Calculated properties

FeCoNiAl (F-43m), neutral Co vacancy, 32-atom cell
functional: PBEsol
density of states within about 0.4 eV of the Fermi energy: 0.953 states/eV per atom
spin polarization ratio near the Fermi energy: -58.36 %
maximum spin magnetic moment on a single atom: 2.763 μB

La4P3F (Cmmm), Se(P) defect (site 2 of 2), substituted fraction x = 1/12
functional: HSE06
remark: doubtful: the cells may differ in a second way, such as a distortion that only some of them made, so their differences needn't come from the stated change
density of states within about 0.4 eV of the Fermi energy: 0.356 states/eV per atom

Hf6PdIn2 (P-62m)
functional: HSE12s
density of states within about 0.4 eV of the Fermi energy: 0.694 states/eV per atom

TiNbGaC (P63mc)
functional: LDA
density of states within about 0.4 eV of the Fermi energy: 0.326 states/eV per atom

Ta2W2S7Te (P3m1), Bi(S) defect (site 5 of 7), substituted fraction x = 1/21
functional: LDA
density of states within about 0.4 eV of the Fermi energy: 0.327 states/eV per atom

CaCu2O3 (Pmmn), H substituting for O (4-fold site), 4.17% H
functional: r²SCAN
density of states within about 0.4 eV of the Fermi energy: 0.274 states/eV per atom

Cu5Sb (C2/m), As(Sb) defect, substituted fraction x = 1/6
functional: r²SCAN
density of states within about 0.4 eV of the Fermi energy: 0.263 states/eV per atom

WMo2CrN4 (P-6m2)
functional: HSE06
density of states within about 0.4 eV of the Fermi energy: 0.395 states/eV per atom

ScW2Fe9 (R-3m), neutral V(W) defect, 36 atoms/cell
functional: v2-sregTM
density of states within about 0.4 eV of the Fermi energy: 0.971 states/eV per atom
spin polarization ratio near the Fermi energy: 1.56 %
net spin magnetic moment per cell: 42.2 μB
maximum spin magnetic moment on a single atom: 2.108 μB

ScMnGe (P4/nmm)
functional: HSE06
density of states within about 0.4 eV of the Fermi energy: 0.363 states/eV per atom
spin polarization ratio near the Fermi energy: -39.06 %
maximum spin magnetic moment on a single atom: 3.836 μB

Ca2Pt2GaSn3 (Cm)
functional: PBEsol
density of states within about 0.4 eV of the Fermi energy: 0.336 states/eV per atom

Zr2PdGa (P4/mmm)
functional: AM05
density of states within about 0.4 eV of the Fermi energy: 0.743 states/eV per atom